[DFT (LDA)] SnPb3S3Se (R3m): formation energy = -0.55 eV atom⁻¹
[r2SCAN+rVV10] HfWSSe3 (P3m1): formation energy = -1.00 eV atom⁻¹
[r2SCAN+D3(BJ)] Li4AgBr5 (R3m) (remark: doubtful: it includes the strain energy of another functional's geometry): formation energy = -1.60 eV atom⁻¹
[GAM] Nb4VCrMn6 (I4/mmm): formation energy = 0.20 eV atom⁻¹
[OFR2] Mg2RuGa3 (R-3m): formation energy = -0.29 eV atom⁻¹
[DFT-PBEsol] PdSi (P213): formation energy = -0.46 eV atom⁻¹; vs measured: PdSi (Pnma): formation enthalpy = -57.7 kJ/mol (298 K)
[DFT-r2SCAN] TiSn (P6/mmm): formation energy = -0.30 eV atom⁻¹
[DFT-PBEsol] PbSi5C4Ge2 (P3m1): formation energy = 0.44 eV atom⁻¹
[DFT-PBEsol] ZrTiAu (Imma): formation energy = -0.36 eV atom⁻¹
[SevenNet-0 (machine-learned potential)] KMgN3O6 (R3): formation energy = -0.93 eV atom⁻¹
[TM] HfAl2 (P6/mmm): formation energy = -0.36 eV atom⁻¹
[DFT-r2SCAN] hexagonal Pd2Ge (P-62m): formation energy = -0.53 eV atom⁻¹
[DFT-HSE06] TiNbS3Se (Cm) (remark: doubtful: it includes the strain energy of another functional's geometry): formation energy = -1.22 eV atom⁻¹
[SevenNet-l3i5 (machine-learned potential)] LiTl2AlF6 (Fm-3m): formation energy = -2.78 eV atom⁻¹
[DFT-PBEsol] LaPdGaSn (R3m): formation energy = -0.78 eV atom⁻¹
[r2SCAN+rVV10] Sn2BiSbS5 (R3m): formation energy = -0.41 eV atom⁻¹